## gas-phase reaction Rh(acnac)3 + H2 → RhH(acnac)2 + Hacnac, acnac: 4-methylamino-3-penten-2-onato
PBE0-D3(BJ) results
remark: not checked against measurements
ΔH_rxn at 298 K: 50.2 kJ mol⁻¹
reaction entropy change at 298 K, 1 bar: 116 J/(mol K)

## reaction of MoOCl₃ with HI to form MoOCl₂I and HCl in the gas phase
CCSD(T)//ωB97X-D3(BJ) results
remark: the same calculation in ωB97M-V missed its lab check on transition metals' reaction enthalpies
ΔrH(298 K): -17.6 kJ mol⁻¹

## gas-phase reaction SiI3N(CH3)2 → SiI2N(CH3)2 + I
PBE0-D3(BJ) results
ΔrH(298 K): 276.3 kJ mol⁻¹
ΔS at 298 K and 1 bar: 145 J/(mol K)

## gas-phase ligand exchange between MoF₆ and Si₂H₆ to form MoHF₅ and SiH₃SiH₂F
ωB97M-V//ωB97X-D3(BJ) results
remark: not checked against measurements
ΔrH(298 K): -5.5 kJ mol⁻¹
reaction Gibbs energy ΔrG at 100 °C and 1 bar: -19.9 kJ mol⁻¹
reaction Gibbs energy ΔrG at 200 °C and 1 bar: -23.4 kJ mol⁻¹
reaction Gibbs energy ΔrG at 300 °C and 1 bar: -26.8 kJ mol⁻¹
reaction Gibbs energy ΔrG at 400 °C and 1 bar: -30.2 kJ mol⁻¹

## gas-phase reaction vtms → Si(CH3)3 + CH2CH, vtms: vinyltrimethylsilane, SiC5H12
ωB97M(2)//PBE0-D3(BJ) results
remark: not checked against measurements
ΔrH(298 K): 426.2 kJ mol⁻¹

## reaction of Ga(CH₃)₃ with HCOOH to form Ga(HCOO)(CH₃)₂ and CH₄ in the gas phase
r2SCAN-D4//ωB97X-D3(BJ) results
ΔrH(298 K): -164.0 kJ mol⁻¹

## gas-phase reaction CH3CH2SH + cyclo[OSiH2OSiH2OSiH2] → CH3CH2SSiH2OSiH2OSiH2OH, second reactant: a molecular model of a siloxane ring of three Si; surface modeled: silica
r2SCAN-D4//ωB97X-D3(BJ) results
remark: not checked against measurements
ΔrH(298 K): 17.1 kJ mol⁻¹

## the gas-phase ligand exchange MoOCl4 + SiH3N(CH3)2 → MoO(N(CH3)2)Cl3 + SiH3Cl
CCSD(T)//ωB97X-D3(BJ) results
remark: not checked against measurements
ΔrH(298 K): -101.0 kJ mol⁻¹

## gas-phase ligand exchange Ru(Me-amd)2(CO)2 + AlH3 → RuH(Me-amd)(CO)2 + AlH2(Me-amd), Me-amd: N,N'-dimethylacetamidinate
PW6B95-D3(BJ)//ωB97X-D3(BJ) (ωB97X-V for some structures) results
remark: not checked against measurements
ΔrH(298 K): -135.8 kJ mol⁻¹

## the gas-phase ligand exchange NbF5 + Al(CH3)3 → Nb(CH3)F4 + Al(CH3)2F
PW6B95-D3(BJ)//ωB97X-D3(BJ) results
remark: not checked against measurements
ΔrH(298 K): -45.7 kJ mol⁻¹

## gas-phase reaction SiCl3OCH(CH2N(CH3)2)(CH3) → CH3N(CH3)CH2C(CH3)O + SiHCl3
RPBE//PBE0-D3(BJ) results
remark: not checked against measurements
ΔrH(298 K): 100.0 kJ mol⁻¹

## gas-phase ligand exchange Pt(MeCp)(CH3)3 + SiH2I2 → Pt(MeCp)(CH3)2I + SiH2ICH3
ωB97M-V//ωB97X-D3(BJ) results
remark: not checked against measurements
ΔrH(298 K): -48.7 kJ mol⁻¹
reaction Gibbs energy ΔrG at 100 °C and 1 bar: -45.7 kJ mol⁻¹
reaction Gibbs energy ΔrG at 200 °C and 1 bar: -45.7 kJ mol⁻¹
reaction Gibbs energy ΔrG at 300 °C and 1 bar: -45.8 kJ mol⁻¹
reaction Gibbs energy ΔrG at 400 °C and 1 bar: -46.0 kJ mol⁻¹

## gas-phase reaction TiCl3(NEt2) → TiCl3(NHEt) + C2H4
CCSD(T)//PBE0-D3(BJ) results
remark: not checked against measurements
ΔH_rxn at 298 K: 89.1 kJ mol⁻¹

## gas-phase reaction MoOF4 + Si(NH2)4 → Mo(OSi(NH2)3)(NH2)F4, second reactant: a molecular model of an amino group; surface modeled: silicon nitride
r2SCAN-D4//ωB97X-D3(BJ) results
remark: not checked against measurements
ΔrH(298 K): -51.6 kJ mol⁻¹

## gas-phase reaction P(NEtMe)3 + H2O → P(NEtMe)2(OH) + HNEtMe
CCSD(T)//PBE0-D3(BJ) results
remark: not checked against measurements
ΔH_rxn at 298 K: -14.2 kJ mol⁻¹

## gas-phase reaction MgF2 + NH3 → MgF(NH2) + HF
CCSD(T)//PBE0-D3(BJ) results
remark: not checked against measurements
ΔH_rxn at 298 K: 113.2 kJ mol⁻¹